First-principles data

Crystal	Space group	Case	Method	Remark	Result
gold (Au)	Fm-3m, no. 225	free-standing 0.71 nm thick (111) film, 3 atomic layers, with 6.8 F atoms/nm² adsorbed in an ordered layer on the top face, 300 K, current along [1-21]	PBEsol on rescaled r2SCAN geometries	not checked against measurements	ballistic conductance per unit width at E − EF = -0.2 eV 6.59 G₀/nm; ballistic conductance per unit width at E − EF = -0.1 eV 6.72 G₀/nm; ballistic conductance per unit width at E − EF = +0.1 eV 6.80 G₀/nm; ballistic conductance per unit width at E − EF = +0.2 eV 6.84 G₀/nm
trinickel silicide (Ni3Si)	Pm-3m, no. 221	silver substituting for nickel (Ag_Ni)	r2SCAN	not checked against measurements	solution energy of Ag relative to bulk Ag and bulk Ni 1.98 eV
the reaction HBr* → Br* + H* on Si-terminated NbSi2(10-12) precovered with 6.5 Br per nm²	-	1.53 nm² cell	optB88-vdW//rev-vdW-DF2	the same calculation in rev-vdW-DF2 missed its lab check on clean surfaces' barriers; the surface itself rearranges; the clean surface's value is doubtful	transition-state energy relative to that on the clean surface, both referenced to the gas phase 0.56 eV
fluorine substituting for oxygen in amorphous gallium zinc oxide with Ga:Zn = 1:1	-	-	HISS	a learned potential made the glass; not checked against measurements	standard deviation over sites of the Fermi level, counted upwards from the conduction band minimum, at which the ion takes two electrons and parts into a neutral O vacancy and a distant ion (charge +1) 0.30 eV
hydroxylated wurtzite ZnO(10-10), with 3.0 terminal OH, 3.0 bridging OH and 3.0 H2O per nm²	-	reaction O-H* + SiCl4 → O-SiCl3* + HCl (first ligand exchange), 1.34 nm² cell	r2SCAN+rVV10	this method missed its lab check on barriers; a barrierless path may exist; a higher saddle may lie on the way; a lower path may exist; the saddle covers only part of the step	activation barrier relative to an intermediate 1.87 eV; ETS relative to separated reactants 0.29 eV; reverse barrier from an intermediate 1.45 eV
SiH4* dissociation to SiH3* and H* on N(CH3)2-precovered (3.7 nm⁻²), Si-terminated C54-TiSi2(111)	-	1.36 nm² cell	rev-vdW-DF2	this method missed its lab check on clean surfaces' barriers; the barrier may be far too high, as the top wasn't joined to the reactant; any barrier to entering the layer is left out; no saddle, as the path falls straight to the products	peak energy of the proposed reaction pathway with respect to the gaseous reactant 0.25 eV
silicon carbide (SiC)	P63mc, no. 186	Be on Si's site at the C core of the basal 30° Shockley partial, 4H polytype, Burgers vector 1/3⟨1-100⟩, line along ⟨11-20⟩, glide plane (0001), core structure: glide set, with its core atoms paired along the line, one defect per 12.3 Å of line	r2SCAN	this method missed its lab check in Si	defect–dislocation binding energy at EF = EV + 0.44 eV, positive for attraction 1.15 eV; defect–dislocation binding energy at EF = EV + 1.85 eV, positive for attraction 0.15 eV
sapphire (alumina)	-	complex of zirconium substituting for aluminum and calcium substituting for aluminum (Zr_Al–Ca_Al), charge -1, spin 1/2, about C3 symmetry, nucleus: Ca with 6 O at 2.09 to 2.29 Å, part of the defect, 2.84 Å from the atom with the most spin	DD-PBE0 on HSE06 geometries	-	⁴³Ca nuclear quadrupole coupling constant -4.46 MHz; local spin population from Voronoi analysis 0.044 electrons
polar orthorhombic (Pca21) Hf0.5Zr0.5O2 with uncompensated vacancies on 1.56% of the O sites	-	(111) film at -2% biaxial strain, one quasi-random Hf16Zr16O63 cell, uniform polarization reversal with the polar and spacer layers swapping roles	PBEsol	the same calculation in r2SCAN+rVV10 missed its lab check; real films switch at far lower fields	theoretical intrinsic coercivity from the steepest slope of the polarization-reversal path, forward 11.2 MV/cm; intrinsic coercive field for backward switching, from the steepest slope of the energy path 8.4 MV/cm
amorphous In-Zn-O with In:Zn = 1:5	-	O atom (bonded to 1 In and 3 Zn; 3.01 Å from the defect) at an O vacancy holding one H (charge +1; as H on metal; the missing O was bonded to 1 In and 3 Zn; nearest metals In at 2.0 Å, Zn at 2.1 Å, Zn at 2.3 Å, Zn at 3.1 Å and Zn at 3.2 Å)	LAK on r2SCAN geometries	such values missed their lab check; a learned potential made the glass	electric quadrupole coupling constant C_Q of the O-17 nucleus -1.56 MHz
amorphous HfO2 layer between (001)-oriented TaN electrodes with an additional 4.8 oxygen atoms per square nanometre	-	N atom (bonded to 5 Ta at 2.11 to 2.28 Å; 2.5 Å from the defect's centre; in the electrode's outer plane) at interstitial O (1.9 Å into the amorphous HfO2 from the electrode's outer plane) in a stack	r2SCAN ΔSCF	atoms' shifts narrowly missed their lab check; one small model of the interface; the stack has a lower, rebuilt form; includes a wider rearrangement of the stack	N 1s core-electron binding energy (CEBE) from the Fermi level, with one-line calibration to experiment 397.60 eV; ΔBE of N 1s (reference: mean line inside the electrode, defect absent) -0.42 eV
hafnium nitride (HfN)	Fm-3m, no. 225	in shear on (111) along [11-2], other stresses relaxed	r2SCAN	not checked against measurements; approximate; only a few wavevectors were tested	soft-phonon-limited theoretical strength (true stress) 37.3 GPa; engineering shear strain at the onset of instability 24.6 %
HZO (HfZrO4)	Pc, no. 7	complex of an oxygen vacancy defect and lanthanum substituting for hafnium (Vac_O–La_Hf), an ordered alloy, in its lowest form at each charge	HSE06	the supercell may bias an open shell's anisotropy; not checked against measurements	CTL (0/-1) referenced to the valence band edge, cell volume changed hydrostatically by -1.5% 4.562 eV; CTL (0/-1) referenced to the valence band edge, cell volume changed hydrostatically by +1.5% 4.518 eV; thermodynamic transition level ε(0/-1) relative to the valence band maximum under -2% biaxial strain in the (001) plane 4.590 eV; thermodynamic transition level ε(0/-1) relative to the valence band maximum under +2% biaxial strain in the (001) plane 4.506 eV; ε(0/-1) − E_VBM under [100] uniaxial stress at -1% strain 4.514 eV; ε(0/-1) − E_VBM under [100] uniaxial stress at +1% strain 4.559 eV
(0001)-oriented β-Si3N4 with 6.0 NH2 and 6.0 NH surface species per nm²	-	band of the scissor of NH2 bonded to Hf (mixed with the scissor of NH2 bonded to Hf and Si; 2 modes per cell) at the reacting site after the step N-HfCl2(NH2)* + NH3 → N-HfCl(NH2)2* + HCl (earlier: HfCl4 binds at N-H and loses Cl as HCl, then NH3 replaces the grafted group's Cl with NH2, releasing HCl), 1.5 nm² cell	rev-vdW-DF2	such values missed their lab check in r2SCAN+rVV10; the product may have lower forms	harmonic vibrational frequency (intensity-weighted average) 1498 cm⁻¹
MoOCl4* → MoOCl3* + Cl* over Si-terminated Mo3Si(110) in the presence of 5.9 CH3 per nm²	-	1.35 nm² cell	RPBE//rev-vdW-DF2	the layer rearranges into a higher form than its reference, and a lower one may exist; no saddle, and the path may rise further	peak energy of the proposed reaction pathway with respect to the gaseous reactant 0.77 eV
ZrN	Fm-3m	Sb on Zr's site	r2SCAN	-	q_Bader(Sb) 1.61 e; atomic magnetic moment of antimony 0 Bohr magnetons; nearest Sb–N separation 2.32 Å
a-SiO2 (4.1 Si-CH3/nm²)	-	N atom (in NO; bonded to O, and to C of the surface) of reacted NO (turned into CH3NO (with CH3 from the slab, on Si)), coverage 0.69 per nm²	r2SCAN on r2SCAN+rVV10 geometries	one small patch, and a learned potential made the glass; other products may be lower; less sure, as electrons probably drifted into a level that the hole pulls down	Bader charge of N with the core hole (hole charge included) -0.38 e; site-resolved N spin moment after core-hole creation 0.33 Bohr magnetons; increase in the adsorbate's Bader electron population with the core hole (an overestimate of the charge transfer) 0.63
tetragonal ZrO2 (P42/nmc) with cation sites 3.12% occupied by Mg and O sites 1.56% vacant for compensation and 3.12% vacant uncompensated	-	stress-free, one quasi-random Zr31MgO61 cell	r2SCAN+rVV10	not checked against measurements	bulk modulus K (VRH) 184 GPa; VRH shear modulus 65 GPa
Ir(C2H4)2(acac) adsorbed on Ir(111) precovered with 5.0 C2H5 per nm²	-	1.61 nm² cell, acac: acetylacetonate	r2SCAN+rVV10//rev-vdW-DF2	the same calculation in rev-vdW-DF2 missed its lab check on clean surfaces	ΔE_ads (negative for stable adsorption) -0.89 eV
amorphous In-Ga-Zn oxide (In:Ga:Zn = 3:1:1)	-	In atom (bonded to 5 O; to 6 O without the defect; 3.64 Å from the defect) at an O vacancy holding one H (charge +1; as H on metal; the missing O was bonded to 2 In and 2 Zn; nearest metals Zn at 1.5 Å, In at 2.2 Å, In at 2.3 Å, Zn at 2.3 Å and Zn at 3.4 Å)	LAK on r2SCAN geometries	such values missed their lab check, which had only other elements; a learned potential made the glass	QCC C_Q for In-115 221 MHz
SiHI3 adsorbed on Ni-terminated δ-Ni2Si(100) (axes b < a < c) precovered with 2.9 PF3 per nm²	-	1.05 nm² cell	optB88-vdW//rev-vdW-DF2	the same calculation in rev-vdW-DF2 missed its lab check on clean surfaces; the layer rearranges into a higher form than its reference, and a lower one may exist; an adsorbate has partly split; an adsorbed state may be short-lived; it may split as it lands	change in adsorption energy relative to the clean surface (positive = weaker binding) -0.04 eV
gallium nitride (GaN)	-	arsenic at an interstitial site (As_i), charge +3, no free-carrier scattering, 1e20 defects/cm³, averaged over directions	PBEsol (partly with r2SCAN force constants) + T-matrix and Boltzmann transport	the same calculation in r2SCAN missed its lab check on dopants that give free carriers; the defect's scattering is probably a little low; rough, as an atom is too loosely held to be harmonic	300 K lattice thermal conductivity with phonon MFPs boundary-limited to 20 nm 12.7 W/m·K; 300 K lattice thermal conductivity with phonon MFPs boundary-limited to 100 nm 23.8 W/m·K; 300 K lattice thermal conductivity with phonon MFPs boundary-limited to 1000 nm 40.2 W/m·K
near-interface Si dangling bond (back bonds: 2 Si, 1 O) in HfO2 on Si(001)	-	0.6 Å into the Si from interface 2, the lower (001) face of Si against HfO2, total charge 0, reaction: Si• + H2O → Si-OH + H	r2SCAN+rVV10 + transition-state theory with a kT/h prefactor	one path at one site in one model; the released atom ends up bonded, not free; more than one step, with one saddle converged; not checked against measurements	log10(k_reverse [s⁻¹]) at 125 °C, incl. ZPE -2.6; log10(k_reverse [s⁻¹]) at 400 °C, incl. ZPE 3.9
interstitial Nb in amorphous TiSi	-	relaxed from the largest voids, mean over sites	r2SCAN	not checked against measurements; a learned potential made the glass	insertion energy relative to bulk Nb -0.08 eV